Compound, System, Method, Remark, Result
diffusion of the pair of substitutional C and a vacancy on Si sites along the (011) twin boundary in C54 TiSi2, with a the shortest axis and c the longest, RPBE, not checked against measurements, "migration energy along [100] 1.17 eV; migration energy along [01-1] 0.91 eV; lowest activation energy for migration along the boundary minus that in the bulk -0.20 eV; migration barrier in the easiest direction minus the bulk's, plus the segregation energy -0.30 eV"
ML GaS atop polar ML CuBiP2S6, "√3×√3 on 1×1 cells, rotated by 30°, the polar layer strained to fit, the polar layer's dipole away from GaS, which lies on its side without the Cu", HSE06 on r²SCAN+rVV10 geometries, not checked against measurements, calculated electronic band gap 2.80 eV
an extra Au atom in fluorosilicate glass (SiOF) with 7% F, "charge 0, mean over cells' lowest sites", r²SCAN+rVV10 on r²SCAN geometries, not checked against measurements; the glass is a bond-switching model, incorporation energy with respect to bulk Au 3.12 eV; solution energy relative to an isolated Au atom -0.70 eV
reactant complex of the gas-phase abstraction Ni(dmap)2 + CH3 → Ni(CH3N(CH3)CH2C(CH3)O)(dmap) + CH4, doublet; dmap: 1-dimethylamino-2-propoxide, ωB97M-V//ωB97X-D3(BJ), not checked against measurements, 298 K enthalpy referenced to the isolated reactants -46.6 kJ/mol